DFT results

## LiAuCuIn (F-43m, cubic)
DFT-PBEsol results
lattice parameter a: 6.238 Å
ρ: 10.46 g cm⁻³
mean nearest-neighbor separation: 2.701 Å
smallest interatomic separation: 2.701 Å

## Heusler TaRu₂Al, (110) facet, 8.7 Å film
DFT-PBEsol results
E_surf: 2.96 J/m^2

## WMoO₆ (Pm, monoclinic), neutral W-on-Mo antisite defect (W(Mo)), 32-atom cell
rev-vdW-DF2 results
average outward relaxation of the first-neighbor shell around the defect: 0.007 Å
largest displacement of a host atom: 0.030 Å

## LaSbTe (P4/nmm, tetragonal), (100) facet, 6.6 Å film
DFT-PBE results
mean nearest-neighbor separation: 3.152 Å
z_max − z_min of the slab's atomic positions: 4.475 Å
smallest interatomic separation: 3.098 Å

## InGa₃Se₄ (Cm, monoclinic)
PBE+D3(BJ) results
lattice parameter a: 16.26 Å
unit-cell parameter b: 3.834 Å
c: 6.652 Å
ρ: 5.173 g cm⁻³
mean nearest-neighbor separation: 2.492 Å
∠(a, c) of the conventional cell: 97.98 deg

## WMo3Te8 (Pmm2)
HSE06@PBE results
calculated largest gap near EF: 1.142 eV
calculated ε(lowest unoccupied) − ε(highest occupied): 1.142 eV

## α-MoO₃ (Pnma, orthorhombic), 2D form, 1 layer
rev-vdW-DF2 results
formation energy per atom: -2.05 eV/atom

## MnCoSn₂O₆ (R3, rhombohedral)
DFT-PBEsol results
remark: not the ground state
magnetization M: 0.79 μ_B/atom